DFT results

- Ag in Fm-3m, C trapped at a vacancy: DFT (r2SCAN) (remark: not checked against measurements; a site further from the vacancy may bind it more) log₁₀(N_vac/N_host) for a trapped C fraction of 0.5 at T = 100 °C -1.8, log₁₀(N_vac/N_host) for a trapped C fraction of 0.5 at T = 400 °C -1.4, log₁₀(N_vac/N_host) for a trapped C fraction of 0.5 at T = 800 °C -1.2